Computed values

At the r2SCAN+rVV10 level, the reaction Hacac → acac* + H* (by O-H scission, with the H going to the surface's N; Hacac = acetylacetone (enol)) on bare cubic TaN(100), distorted (1.54 nm² cell) (remark: a structure isn't fully relaxed; its electronic state is in doubt; the ideal slab's distortion is peculiar to this cell) shows a length of the new H-N bond in the product of 1.03 Å.
According to r2SCAN+rVV10, the reaction C8H18O3P* + H2O → OctPO3H2 + OH* at a full inhibitor layer of octylphosphonic acid (bound by OctPO3H2 + NH2* → PC8H18O3* + NH3; 4.3 per nm²) on a-Si$_{3}$N$_{4}$ with 4.3 NH$_{2}$/nm² and 4.3 NH/nm² (cell footprint 1.16 nm²) (remark: its edge-sharing tetrahedra may be unusually reactive; one patch of a glass that a learned potential made; the slab has a lower form) has a length of the new H-N bond in the product of 1.01 Å and a length of the new O-Si bond in the product of 1.63 Å.
According to r2SCAN+rVV10, the reaction Mo(NtBu)2(NMe2)* + H2 → MoH(NtBu)(NHtBu)(NMe2)* on amorphous Ta$_{2}$O$_{5}$ surface with 4.7 OH groups per nm² after bis(tert-butylimido)bis(dimethylamido)molybdenum reacts with O-H* to form O-Mo(NtBu)2(NMe2)* and release dimethylamine (cell footprint 1.27 nm²) (remark: one patch of a glass that a learned potential made; the reference surface relaxed to a lower form; the slab has a lower form) has a length of the new H-N bond in the product of 1.04 Å and a length of the new Mo-H bond in the product of 1.71 Å.